Relaxed structures from a DFT study of these cases:
- F on N's site with added H near the interface of Al2O3 on GaN(0001)
- F on N's site near the interface of Al2O3 on GaN(0001)

They can include metastable forms and reference structures, such as a clean host or a free molecule. Learned potentials proposed many of the starting structures, and made any amorphous part.

A periodic cell (Al52FGa75H4N74O79), relaxed in r2SCAN:
285
Lattice="11.4785 0 0 -0.4415 11.47 0 -0.3313 -0.3754 23.6772" pbc="T T T"
N 7.853 5.489 0.035
N 0.794 10.081 0.045
N 8.732 2.447 0.113
N 2.525 4.001 0.059
N 10.947 4.777 0.112
N 6.531 0.16 0.233
N 0.33 1.677 0.185
N 4.744 6.258 0.171
N 6.956 8.548 0.153
N 3.897 9.354 0.181
N 1.677 7.054 0.25
N 10.035 7.827 0.304
N 9.148 10.886 0.29
Ga 5.151 1.475 0.666
Ga 2.153 2.19 0.686
Ga 7.347 3.73 0.672
Ga 4.307 4.459 0.743
Ga 2.542 10.617 0.747
Ga 10.47 3 0.76
Ga 1.219 5.231 0.787
Ga 9.569 5.994 0.798
Ga 6.55 6.742 0.774
Ga 3.473 7.564 0.817
Ga 0.336 8.348 0.836
Ga 5.657 9.816 0.828
Ga 10.963 11.327 0.801
Ga 8.29 0.722 0.854
Ga 8.675 9.079 0.891
N 5.175 1.428 2.66
N 2.104 2.184 2.658
N 10.492 2.953 2.711
N 7.386 3.717 2.672
N 4.301 4.479 2.706
N 1.217 5.245 2.732
N 9.597 6.003 2.748
N 6.518 6.775 2.735
N 2.533 10.602 2.714
N 10.947 11.355 2.743
N 8.276 0.675 2.781
N 3.427 7.547 2.754
N 0.344 8.314 2.769
N 8.711 9.076 2.813
N 5.635 9.837 2.768
Ga 3.421 0.919 3.335
Ga 0.346 1.68 3.349
Ga 5.63 3.202 3.327
Ga 2.543 3.957 3.342
Ga 6.495 0.169 3.366
Ga 8.715 2.471 3.362
Ga 10.926 4.732 3.369
Ga 7.827 5.486 3.361
Ga 4.75 6.26 3.362
Ga 1.663 7.026 3.388
Ga 10.05 7.788 3.392
Ga 6.946 8.552 3.412
Ga 3.857 9.335 3.383
Ga 0.787 10.091 3.409
Ga 9.171 10.868 3.399
N 6.502 0.157 5.319
N 3.411 0.906 5.297
N 0.335 1.664 5.307
N 8.721 2.449 5.317
N 5.631 3.207 5.29
N 2.538 3.95 5.296
N 10.911 4.722 5.316
N 7.827 5.499 5.317
N 4.739 6.275 5.321
N 1.648 7.011 5.331
N 10.054 7.787 5.344
N 3.849 9.32 5.34
N 9.175 10.855 5.347
N 6.955 8.564 5.358
N 0.772 10.07 5.357
Ga 8.28 0.659 5.949
Ga 5.17 1.43 5.936
Ga 4.302 4.482 5.923
Ga 1.204 5.218 5.941
Ga 2.092 2.175 5.959
Ga 10.493 2.934 5.959
Ga 7.393 3.718 5.952
Ga 9.593 6.005 5.96
Ga 6.509 6.774 5.963
Ga 3.396 7.531 5.983
Ga 0.34 8.278 6.009
Ga 8.737 9.067 5.982
Ga 5.618 9.842 5.96
Ga 2.531 10.601 5.978
Ga 10.94 11.357 5.992
N 8.289 0.643 7.899
N 5.157 1.438 7.883
N 2.085 2.161 7.92
N 10.494 2.903 7.915
N 7.398 3.72 7.907
N 4.304 4.501 7.874
N 1.177 5.163 7.866
N 9.582 6.007 7.913
N 6.513 6.793 7.918
N 3.365 7.527 7.949
N 8.754 9.063 7.939
N 5.611 9.854 7.911
N 2.517 10.596 7.933
N 0.347 8.25 7.969
N -0.523 11.335 7.951
Ga 6.504 0.193 8.51
Ga 8.722 2.425 8.533
Ga 5.617 3.22 8.504
Ga 2.553 3.948 8.505
Ga 10.872 4.704 8.529
Ga 4.735 6.29 8.514
Ga 6.965 8.596 8.521
Ga 3.836 9.322 8.535
Ga 3.409 0.905 8.57
Ga 0.335 1.64 8.61
Ga 7.827 5.51 8.565
Ga 10.062 7.763 8.604
Ga 0.776 10.03 8.611
Ga 9.184 10.856 8.579
Ga 1.607 6.902 8.7
N 6.51 0.295 10.443
N 5.614 3.259 10.44
N 3.388 0.932 10.528
N 8.737 2.449 10.47
N 2.586 3.993 10.467
N 10.834 4.722 10.492
N 7.811 5.526 10.538
N 4.778 6.333 10.465
N 6.97 8.669 10.464
N 3.873 9.425 10.486
N 9.211 10.879 10.532
N 0.338 1.633 10.614
N 10.058 7.751 10.577
N 0.79 10.014 10.587
Ga 1.2 5.346 10.791
Ga 5.663 10.006 11.012
Ga 5.147 1.509 11.131
Ga 10.474 2.937 11.125
Ga 7.386 3.705 11.053
Ga 4.346 4.551 11.076
Ga 6.554 6.864 11.119
Ga 8.74 9.12 11.134
Ga 8.284 0.684 11.175
Ga 2.109 2.244 11.166
Ga 3.759 7.719 11.242
Ga 2.521 10.632 11.215
Ga -0.085 -0.172 11.306
Ga 9.55 5.987 11.289
Ga 0.196 8.385 11.416
F 1.97 7.554 11.8
H 8.3 0.606 12.707
O 1.01 5.107 12.665
O 5.389 10.226 12.827
O 7.324 3.322 12.87
O 4.83 4.751 12.919
O 6.657 7.429 12.883
O 4.863 1.768 12.961
O 1.878 2.526 13
O 4.19 7.609 13.023
O 9.03 9.001 12.968
O 10.413 3.023 13.065
O -0.263 10.703 13.105
O 2.543 10.831 13.082
O 9.078 6.112 13.156
O 0.048 7.876 13.239
Al 0.537 3.672 13.719
Al 8.204 7.642 13.729
Al 5.624 3.228 13.753
Al 0.882 6.422 13.832
Al 5.449 8.691 13.751
Al 8.755 2.918 13.888
Al 4.179 6.088 13.926
Al 4.158 11.172 13.914
Al 10.531 9.221 14.146
Al 1.141 11.075 14.331
Al 2.826 2.393 14.511
O 2.493 6.198 14.563
O 8.701 1.347 14.765
O -0.189 5.264 14.8
Al 9.436 5.735 14.946
O 6.907 8.607 14.923
O 4.367 9.576 14.936
O 4.156 3.511 14.97
O 5.614 0.552 15.08
O 3.144 0.727 15.147
O 9.577 7.649 15.124
O 0.485 0.757 15.225
O 6.696 3.002 15.233
O 8.993 4.048 15.172
O 0.692 9.556 15.228
O 1.373 3.157 15.297
O 9.429 10.278 15.275
Al 10.2 0.536 15.394
O 4.877 6.554 15.468
Al 7.1 1.221 15.647
O 7.551 5.981 15.699
Al 7.945 9.646 15.996
Al 6.438 7.284 16.198
Al 7.477 4.255 16.285
Al 2.765 6.587 16.292
Al 4.575 0.918 16.534
Al 0.675 2.068 16.638
Al 0.069 5.231 16.606
O 0.95 6.762 16.649
Al 4.168 9.302 16.626
O 7.266 11.114 16.606
Al 4.363 4.009 16.684
O 2.767 8.289 16.747
O 10.37 1.601 16.798
Al 1 8.787 16.813
O 9.891 5.846 16.925
Al 9.566 7.597 17.065
O 7.948 8.289 17.138
O 6.22 1.518 17.266
O 3.842 2.41 17.279
O 5.94 4.524 17.377
O 3.18 5.212 17.361
O 5.373 8.183 17.386
O 10.762 8.842 17.422
O 0.215 3.719 17.502
O 4.037 10.841 17.497
O 8.541 3.867 17.757
Al 9.525 2.471 18.037
Al 7.151 0.381 18.125
O 1.561 1.421 18.094
O 1.534 9.771 18.421
Al 9.086 5.355 18.716
O 8.527 1.186 18.771
Al 3.315 2.329 18.967
O 9.655 7.155 18.998
Al 1.587 -0.05 19.12
Al 5.062 7.711 19.069
Al 10.338 9.385 19.057
Al 5.889 4.64 19.2
O -0.594 11.083 19.229
Al 2.909 5.352 19.32
O 5.942 10.792 19.294
Al 0.349 3.509 19.366
O 2.176 3.687 19.389
O 4.634 6.028 19.364
O 1.618 6.651 19.405
O 8.734 10.128 19.374
Al 4.123 10.664 19.398
O 10.594 2.238 19.451
O 10.704 4.953 19.5
O 3.739 8.832 19.463
O 3.398 0.595 19.593
Al 1.922 8.453 19.645
Al 9.91 0.536 19.692
O 4.83 3.257 19.677
O 7.539 5.189 19.711
Al -0.236 6.681 19.846
O 6.501 8.086 19.947
Al 7.161 9.66 19.858
O 0.073 8.513 20.08
O 1.58 -0.309 21.11
O 6.736 2.07 21.342
O 0.54 3.62 21.306
O 3.033 5.173 21.286
O 3.976 10.627 21.342
O 9.358 0.644 21.416
O 3.406 2.28 21.546
Al 5.242 2.93 21.547
O 5.794 4.777 21.522
O 2.02 8.625 21.469
O 8.957 3.848 21.581
Al 7.596 5.128 21.646
O 10.778 6.33 21.581
O 7.264 9.749 21.632
Al 3.146 0.453 21.674
O 8.019 6.917 21.732
O 4.826 7.638 21.742
Al 2.244 3.655 21.833
O 10.035 9.27 21.779
Al 0.469 9.586 21.776
Al 8.346 2.131 21.908
Al 10.607 4.515 21.897
Al 6.629 8.068 21.891
Al 4.468 5.897 21.99
Al 3.651 8.994 21.999
Al 8.774 10.484 22.148
Al 9.619 7.535 22.16
H -0.026 1.278 22.841
H 6.235 -0.247 22.889
H 1.344 6.711 22.907
N 3.082 0.501 23.648
N 5.257 2.856 23.643

A periodic cell (Al52FGa75H5N74O79, charge -1), relaxed in r2SCAN:
286
Lattice="11.4785 0 0 -0.4415 11.47 0 -0.3313 -0.3754 23.6772" pbc="T T T"
N 2.522 4.005 0.049
N 7.85 5.493 0.03
N 0.794 10.084 0.035
N 8.729 2.451 0.106
N 10.942 4.78 0.109
N 6.955 8.553 0.148
N 6.53 0.165 0.227
N 0.328 1.681 0.175
N 4.742 6.263 0.16
N 1.675 7.059 0.241
N 3.898 9.359 0.176
N 10.032 7.833 0.297
N 9.145 10.892 0.28
Ga 5.15 1.479 0.664
Ga 2.151 2.194 0.676
Ga 7.345 3.735 0.672
Ga 4.305 4.463 0.733
Ga 2.541 10.621 0.741
Ga 10.466 3.002 0.756
Ga 1.218 5.235 0.78
Ga 9.564 6.001 0.794
Ga 6.547 6.748 0.77
Ga 3.472 7.569 0.809
Ga 0.333 8.353 0.829
Ga 5.657 9.822 0.827
Ga 10.96 11.33 0.793
Ga 8.288 0.727 0.851
Ga 8.673 9.085 0.887
N 2.099 2.189 2.646
N 5.173 1.437 2.653
N 10.483 2.958 2.702
N 7.382 3.727 2.668
N 4.299 4.487 2.692
N 1.211 5.252 2.722
N 9.588 6.014 2.74
N 6.514 6.785 2.728
N 3.423 7.556 2.742
N 2.53 10.61 2.703
N 10.94 11.362 2.733
N 8.271 0.684 2.775
N 0.339 8.323 2.759
N 8.706 9.086 2.807
N 5.633 9.847 2.763
Ga 3.42 0.926 3.331
Ga 0.339 1.688 3.341
Ga 5.625 3.211 3.327
Ga 2.542 3.962 3.329
Ga 6.49 0.177 3.371
Ga 8.707 2.478 3.366
Ga 10.914 4.74 3.358
Ga 7.82 5.497 3.366
Ga 4.745 6.27 3.356
Ga 1.658 7.035 3.377
Ga 10.044 7.797 3.39
Ga 6.941 8.562 3.417
Ga 3.855 9.344 3.379
Ga 0.784 10.101 3.403
Ga 9.164 10.876 3.401
N 6.494 0.17 5.319
N 3.411 0.917 5.285
N 0.323 1.676 5.293
N 8.707 2.458 5.318
N 5.624 3.221 5.284
N 2.537 3.955 5.274
N 10.889 4.731 5.297
N 7.816 5.516 5.318
N 4.732 6.29 5.306
N 1.64 7.02 5.314
N 10.046 7.798 5.338
N 3.848 9.334 5.328
N 0.769 10.085 5.343
N 9.163 10.866 5.344
N 6.948 8.579 5.358
Ga 5.165 1.447 5.946
Ga 2.084 2.179 5.943
Ga 4.297 4.501 5.922
Ga 1.19 5.217 5.901
Ga 8.267 0.668 5.964
Ga 10.48 2.945 5.957
Ga 7.38 3.734 5.961
Ga 9.582 6.02 5.968
Ga 6.494 6.791 5.976
Ga 3.391 7.547 5.973
Ga 0.335 8.293 5.998
Ga 8.731 9.076 5.994
Ga 5.611 9.857 5.978
Ga 2.531 10.613 5.977
Ga 10.931 11.367 5.986
N 1.151 5.142 7.809
N -0.096 -0.123 7.933
N 8.269 0.655 7.913
N 5.153 1.468 7.89
N 2.071 2.156 7.891
N 10.474 2.914 7.91
N 7.381 3.744 7.911
N 4.293 4.532 7.86
N 9.569 6.027 7.919
N 6.487 6.821 7.92
N 3.346 7.554 7.922
N 0.353 8.272 7.948
N 8.756 9.072 7.943
N 5.606 9.876 7.923
N 2.523 10.616 7.918
Ga 8.699 2.443 8.54
Ga 5.594 3.256 8.53
Ga 2.547 3.944 8.466
Ga 10.854 4.714 8.524
Ga 6.963 8.618 8.547
Ga 6.483 0.216 8.553
Ga 3.406 0.921 8.568
Ga 0.322 1.647 8.598
Ga 7.798 5.542 8.572
Ga 4.702 6.329 8.559
Ga 1.601 6.895 8.601
Ga 10.084 7.785 8.634
Ga 3.83 9.335 8.572
Ga 0.781 10.059 8.609
Ga 9.175 10.867 8.588
N 2.563 3.989 10.397
N 6.474 0.334 10.496
N 3.38 0.985 10.523
N 8.711 2.475 10.472
N 5.584 3.324 10.461
N 10.817 4.744 10.505
N 7.751 5.584 10.541
N 4.655 6.458 10.476
N 7.002 8.705 10.48
N 3.875 9.458 10.497
N 9.204 10.896 10.534
N 0.312 1.641 10.595
Ga 1.253 5.407 10.646
N 10.189 7.785 10.591
N 0.808 10.078 10.553
Ga 5.642 10.003 11.035
Ga 2.075 2.281 11.109
Ga 10.456 2.936 11.105
Ga 7.363 3.751 11.069
Ga 4.312 4.666 11.134
Ga 6.423 6.927 11.116
Ga 8.824 9.107 11.127
Ga 8.271 0.697 11.184
Ga 5.102 1.589 11.171
Ga 9.499 6.08 11.212
Ga 2.535 10.675 11.182
Ga -0.517 11.272 11.287
Ga 3.301 7.773 11.353
Ga 0.679 8.256 11.39
F 2.94 5.612 12.351
H -0.265 5.117 12.465
H 8.348 0.614 12.716
O 0.68 5.115 12.697
O 7.363 3.25 12.865
O 5.144 4.859 12.933
O 6.65 7.464 12.879
O 5.391 10.236 12.863
O 4.68 2.005 12.992
O 1.866 2.576 12.954
O 4.131 7.689 13.042
O 9.058 8.986 12.976
O 10.427 2.989 13.086
O 9.097 6.095 13.148
O -0.252 10.722 13.106
O 2.548 10.844 13.073
O 0.144 7.865 13.28
Al 8.209 7.633 13.709
Al 5.442 8.667 13.731
Al 5.681 3.344 13.755
Al 0.543 3.522 13.823
Al 4.063 6.065 13.784
Al 8.771 2.885 13.896
Al 0.818 6.437 14.03
Al 4.131 11.056 13.971
Al 10.57 9.229 14.085
Al 3.014 2.373 14.331
Al 1.148 11.087 14.321
O 2.429 6.136 14.623
O 8.713 1.329 14.79
O 4.169 3.613 14.946
O -0.224 5.194 14.885
O 6.893 8.571 14.937
O 5.602 0.567 15.021
Al 9.399 5.713 14.962
O 4.378 9.547 14.979
O 3.167 0.718 15.129
O 9.568 7.602 15.134
O 0.488 0.757 15.212
O 6.693 2.99 15.244
O 8.971 4.027 15.182
O 0.717 9.579 15.237
O 1.488 3.088 15.289
O 9.441 10.251 15.273
Al 10.212 0.51 15.407
O 4.764 6.542 15.44
Al 7.091 1.204 15.62
O 7.516 5.954 15.71
Al 7.945 9.617 15.983
Al 6.357 7.231 16.147
Al 7.462 4.231 16.302
Al 2.848 6.589 16.275
Al 4.573 0.922 16.506
Al 0.736 2.055 16.615
O 0.932 6.789 16.609
O 7.247 11.087 16.576
Al 4.343 4.033 16.664
Al 0.056 5.253 16.667
Al 4.168 9.289 16.663
O 10.409 1.6 16.795
O 2.769 8.278 16.785
Al 1.004 8.778 16.805
O 9.864 5.846 16.974
Al 9.561 7.608 17.059
O 6.218 1.495 17.242
O 7.963 8.31 17.165
O 3.857 2.42 17.259
O 5.925 4.526 17.382
O 3.172 5.221 17.393
O 5.37 8.142 17.387
O 10.773 8.835 17.43
O 0.249 3.717 17.498
O 4.042 10.847 17.495
O 8.537 3.853 17.77
Al 9.535 2.46 18.018
Al 7.156 0.361 18.095
O 1.589 1.417 18.099
O 1.546 9.776 18.428
O 8.537 1.165 18.736
Al 9.083 5.363 18.718
Al 3.312 2.322 18.94
O 9.661 7.176 19.034
Al 1.593 -0.056 19.124
Al 5.07 7.699 19.076
Al 10.337 9.369 19.062
Al 5.884 4.634 19.199
O -0.589 11.076 19.225
Al 2.907 5.35 19.314
O 5.952 10.783 19.28
O 10.593 2.235 19.444
Al 0.35 3.504 19.362
O 2.178 3.678 19.405
O 4.635 6.023 19.385
O 1.615 6.652 19.4
O 8.743 10.133 19.39
Al 4.133 10.669 19.395
O 10.713 4.958 19.488
O 3.754 8.834 19.458
O 3.412 0.599 19.6
Al 1.933 8.454 19.638
Al 9.911 0.528 19.68
O 4.828 3.25 19.676
O 7.534 5.192 19.71
Al 7.168 9.651 19.847
Al -0.231 6.686 19.854
O 6.509 8.078 19.948
O 0.087 8.52 20.092
O 1.587 -0.307 21.107
O 6.736 2.07 21.336
O 0.533 3.616 21.304
O 3.025 5.179 21.284
O 3.987 10.63 21.34
O 9.356 0.648 21.406
Al 5.24 2.927 21.542
O 5.792 4.773 21.521
O 2.033 8.628 21.464
O 3.41 2.282 21.556
O 8.956 3.85 21.575
Al 7.593 5.129 21.644
O 10.781 6.327 21.584
O 7.261 9.751 21.624
Al 3.154 0.457 21.668
O 8.018 6.917 21.732
O 4.83 7.641 21.737
Al 2.243 3.655 21.82
O 10.034 9.271 21.775
Al 0.475 9.584 21.766
Al 8.345 2.133 21.902
Al 10.605 4.514 21.899
Al 6.631 8.07 21.889
Al 4.467 5.899 21.978
Al 3.659 8.999 21.997
Al 8.771 10.486 22.137
Al 9.618 7.537 22.153
H -0.031 1.283 22.831
H 6.234 -0.243 22.884
H 1.343 6.714 22.899
N 3.083 0.504 23.641
N 5.258 2.859 23.638

A periodic cell (Al52FGa75H5N74O79, charge -1), relaxed in r2SCAN:
286
Lattice="11.4785 0 0 -0.4415 11.47 0 -0.3313 -0.3754 23.6772" pbc="T T T"
N 2.514 4.01 0.046
N 7.84 5.497 0.025
N 0.785 10.092 0.034
N 8.717 2.455 0.103
N 10.933 4.786 0.098
N 6.945 8.558 0.147
N 6.518 0.169 0.227
N 0.317 1.685 0.172
N 4.736 6.267 0.156
N 1.665 7.064 0.236
N 3.889 9.364 0.169
N 10.024 7.839 0.291
N 9.136 10.898 0.279
Ga 5.139 1.486 0.662
Ga 2.141 2.199 0.673
Ga 10.455 3.008 0.747
Ga 7.334 3.74 0.668
Ga 4.296 4.468 0.729
Ga 2.532 10.625 0.739
Ga 8.275 0.731 0.848
Ga 1.207 5.239 0.772
Ga 9.554 6.005 0.784
Ga 6.537 6.751 0.768
Ga 3.464 7.573 0.802
Ga 0.324 8.359 0.823
Ga 5.645 9.825 0.826
Ga 10.95 11.335 0.793
Ga 8.663 9.09 0.883
N 2.084 2.188 2.644
N 5.158 1.437 2.653
N 10.465 2.957 2.694
N 7.365 3.727 2.666
N 4.283 4.488 2.692
N 1.194 5.252 2.716
N 9.571 6.014 2.732
N 6.497 6.785 2.728
N 3.409 7.556 2.737
N 2.516 10.608 2.702
N 10.925 11.36 2.731
N 8.254 0.682 2.773
N 0.323 8.324 2.753
N 8.689 9.085 2.804
N 5.617 9.845 2.763
Ga 3.404 0.924 3.327
Ga 0.322 1.687 3.333
Ga 5.608 3.212 3.326
Ga 2.525 3.962 3.325
Ga 10.895 4.739 3.347
Ga 6.473 0.175 3.37
Ga 8.689 2.477 3.361
Ga 7.803 5.496 3.362
Ga 4.728 6.269 3.357
Ga 1.643 7.036 3.369
Ga 10.028 7.796 3.383
Ga 6.925 8.56 3.417
Ga 3.838 9.341 3.38
Ga 0.769 10.099 3.4
Ga 9.147 10.875 3.397
N 6.471 0.162 5.319
N 3.393 0.908 5.283
N 0.3 1.668 5.284
N 8.682 2.451 5.313
N 5.601 3.217 5.287
N 2.513 3.951 5.272
N 10.861 4.725 5.284
N 7.79 5.51 5.315
N 4.707 6.285 5.312
N 1.618 7.019 5.304
N 10.025 7.793 5.33
N 3.826 9.325 5.331
N 0.751 10.078 5.341
N 9.141 10.859 5.341
N 6.926 8.571 5.361
Ga 5.145 1.441 5.944
Ga 2.061 2.169 5.93
Ga 10.457 2.938 5.944
Ga 4.272 4.495 5.922
Ga 1.16 5.221 5.886
Ga 8.245 0.66 5.962
Ga 7.361 3.728 5.96
Ga 9.558 6.015 5.96
Ga 6.471 6.783 5.979
Ga 3.361 7.54 5.981
Ga 0.312 8.286 5.997
Ga 8.711 9.068 5.991
Ga 5.587 9.85 5.98
Ga 2.511 10.605 5.979
Ga 10.91 11.358 5.979
N 1.104 5.149 7.787
N 8.242 0.639 7.911
N 5.132 1.459 7.892
N 2.043 2.138 7.877
N 10.446 2.897 7.892
N 7.359 3.733 7.915
N 4.256 4.52 7.872
N 9.535 6.017 7.907
N 6.46 6.806 7.932
N 3.305 7.539 7.934
N 0.321 8.261 7.944
N 8.732 9.057 7.94
N 5.576 9.864 7.929
N 2.502 10.604 7.923
N 10.918 11.329 7.925
Ga 2.471 3.941 8.42
Ga 8.68 2.425 8.537
Ga 5.575 3.246 8.516
Ga 10.817 4.699 8.511
Ga 6.941 8.61 8.539
Ga 6.458 0.204 8.558
Ga 3.382 0.913 8.564
Ga 0.289 1.631 8.585
Ga 7.782 5.529 8.587
Ga 4.669 6.329 8.55
Ga 1.544 6.871 8.645
Ga 10.057 7.763 8.634
Ga 3.799 9.316 8.582
Ga 0.757 10.041 8.604
Ga 9.155 10.851 8.582
N 2.454 3.981 10.339
N 6.444 0.324 10.507
N 3.368 0.972 10.522
N 8.686 2.444 10.467
N 5.552 3.331 10.475
N 10.755 4.706 10.464
N 4.619 6.417 10.501
N 6.979 8.691 10.473
N 3.853 9.417 10.514
N 9.189 10.872 10.524
N 0.281 1.615 10.571
N 7.743 5.564 10.563
N 10.166 7.752 10.593
N 0.799 10.044 10.555
Ga 1.117 5.364 10.746
Ga 4.175 4.609 10.903
Ga 5.618 9.985 11.034
Ga 2.037 2.253 11.088
Ga 10.437 2.926 11.108
Ga 7.359 3.726 11.072
Ga 6.417 6.918 11.097
Ga 8.812 9.085 11.121
Ga 8.256 0.669 11.189
Ga 5.08 1.587 11.184
Ga 2.524 10.655 11.184
Ga 9.527 6.028 11.267
Ga -0.532 11.257 11.283
Ga 3.271 7.745 11.403
Ga 0.63 8.227 11.37
O 0.899 5.124 12.63
H 8.328 0.542 12.717
F 3.479 4.893 12.664
O 1.852 2.496 12.916
O 7.401 3.171 12.864
O 6.683 7.468 12.867
O 5.363 10.18 12.862
O 4.684 2.141 12.978
O 9.07 9.013 12.968
O 10.449 2.99 13.059
O 4.175 7.541 13.058
O -0.247 10.743 13.104
O 2.562 10.833 13.073
O 9.041 6.11 13.16
O 0.146 7.88 13.237
O 5.709 5.075 13.416
H 6.519 5.6 13.453
Al 0.588 3.641 13.682
Al 8.231 7.675 13.722
Al 5.43 8.62 13.742
Al 5.782 3.302 13.835
Al 0.875 6.397 13.847
Al 8.834 2.876 13.894
Al 4.146 5.982 13.953
Al 4.133 11.015 13.989
Al 10.595 9.234 14.082
Al 3.029 2.431 14.28
Al 1.158 11.107 14.307
O 2.449 6.204 14.62
O 8.746 1.319 14.779
O -0.192 5.261 14.823
O 4.201 3.704 14.921
Al 9.448 5.734 14.936
O 6.902 8.581 14.933
O 5.634 0.568 14.976
O 4.371 9.518 14.983
O 3.208 0.761 15.097
O 9.581 7.635 15.122
O 0.53 0.765 15.225
O 1.496 3.147 15.211
O 8.984 4.052 15.155
O 0.73 9.585 15.222
O 6.742 2.959 15.3
O 9.465 10.264 15.271
Al 10.254 0.519 15.396
Al 7.127 1.172 15.623
O 4.771 6.588 15.559
O 7.52 5.974 15.716
Al 7.974 9.62 15.973
Al 6.407 7.277 16.216
Al 7.492 4.253 16.305
Al 2.812 6.62 16.301
Al 4.585 0.939 16.479
Al 0.763 2.106 16.562
Al 0.088 5.27 16.61
O 7.264 11.078 16.578
Al 4.358 4.076 16.665
O 0.947 6.805 16.69
Al 4.174 9.296 16.678
O 10.434 1.633 16.767
O 2.768 8.307 16.812
Al 1.001 8.788 16.8
O 9.887 5.845 16.932
Al 9.578 7.601 17.058
O 7.965 8.294 17.146
O 6.216 1.467 17.233
O 3.873 2.449 17.222
O 5.944 4.536 17.387
O 3.168 5.234 17.4
O 5.396 8.207 17.429
O 10.763 8.86 17.414
O 0.279 3.743 17.467
O 4.037 10.867 17.482
O 8.558 3.863 17.76
Al 9.552 2.467 17.995
Al 7.163 0.356 18.096
O 1.609 1.449 18.069
O 1.534 9.797 18.429
O 8.548 1.175 18.715
Al 9.097 5.362 18.707
Al 3.305 2.335 18.899
O 9.664 7.161 19
Al 10.352 9.408 19.043
Al 1.597 -0.025 19.104
Al 5.064 7.721 19.098
Al 5.887 4.645 19.201
O -0.587 11.111 19.208
Al 0.361 3.518 19.336
Al 2.908 5.362 19.315
O 5.953 10.79 19.284
O 10.602 2.252 19.425
O 2.183 3.688 19.4
O 4.637 6.039 19.386
O 1.624 6.666 19.425
O 8.746 10.14 19.381
Al 4.129 10.691 19.389
O 10.721 4.959 19.483
O 3.746 8.857 19.471
O 3.407 0.619 19.587
Al 1.924 8.472 19.635
Al 9.914 0.553 19.676
O 4.823 3.26 19.663
O 7.543 5.196 19.704
Al -0.228 6.693 19.838
Al 7.172 9.66 19.851
O 6.514 8.087 19.958
O 0.073 8.532 20.077
O 1.577 -0.285 21.102
O 6.729 2.076 21.328
O 0.534 3.621 21.296
O 3.028 5.181 21.284
O 3.979 10.65 21.339
O 9.353 0.661 21.399
Al 5.231 2.933 21.529
O 5.792 4.781 21.51
O 2.019 8.649 21.462
O 3.412 2.29 21.561
O 8.953 3.855 21.57
Al 7.593 5.137 21.635
O 10.775 6.337 21.57
O 7.261 9.762 21.627
Al 3.145 0.471 21.667
O 8.017 6.925 21.731
O 4.823 7.652 21.732
Al 2.24 3.659 21.814
O 10.032 9.284 21.774
Al 0.467 9.604 21.764
Al 8.336 2.142 21.899
Al 10.604 4.52 21.882
Al 6.628 8.079 21.89
Al 4.466 5.906 21.974
Al 3.65 9.013 21.987
Al 9.618 7.546 22.146
Al 8.77 10.499 22.136
H -0.037 1.286 22.828
H 6.22 -0.24 22.883
H 1.333 6.719 22.893
N 3.072 0.509 23.642
N 5.25 2.864 23.636
